crystal; case; method; remark; mean static k value at fixed strain; out-of-plane static dielectric constant at fixed strain; direction-averaged optical permittivity; long-axis (a) static dielectric constant, strain-clamped; clamped static relative permittivity along b; low-frequency dielectric constant along [001], the polar axis, at constant strain
polar orthorhombic (Pca21) ZrO2 with Ca on 3.12% of the cation sites and compensating vacancies on 1.56% of the O sites; (111) growth plane, +3% biaxial strain, disorder represented by a single quasi-random Zr31CaO63 supercell; PBEsol; not checked against measurements; 33.7; 34.4; 5.41; 24.2; 35.5; 41.5